Simulation summary

Formula	Space group	Case	Functional	Result
H10B2N2	Pc	-	r2SCAN	enthalpy of formation -0.34 eV atom⁻¹
Pt5Sc6Ge	P2/m	-	r2SCAN	mean atomic volume 17.9 Å3/atom
Zr3Te4S2	P3m1	-	HSE06+D3	computed electronic band gap 0.00 eV
Hf6ScN8	Fm-3m	(100) facet	r2SCAN	surface energy per unit area 1.61 J m-2
GaZrRh2	I4/mmm	(112) facet	the study of adsorption in HSE06 (starting from r2SCAN's structures)	Ead of H using HSE06 -0.65 eV; Ead of S using HSE06 -1.868 eV; HSE06 adsorption energy difference ΔE_H* − ΔE_S* 1.22 eV
Pd5Ca6	Immm	-	r2SCAN	mean atomic volume 23.5 Å3/atom
SnRh2As	Pmn2_1	-	r2SCAN	bulk modulus 159 GPa
InScTe3	Cmc2_1	-	HSE06	computed direct gap Eg^dir 1.27 eV